DFT results

According to rev-vdW-DF2, SiH3Cl adsorbed on Si-terminated C54-TiSi2(111) precovered with 8.8 Br per nm² (1.36 nm² cell) (remark: the surface itself rearranges; the layer rearranges into a lower form than its reference; the search may have missed a lower arrangement of the layer; may include a further rebuilding of the surface; the layer is metastable) has a r(Si–H) within the adsorbate of 1.49 Å and a r(Si–Cl) within the adsorbate of 2.08 Å.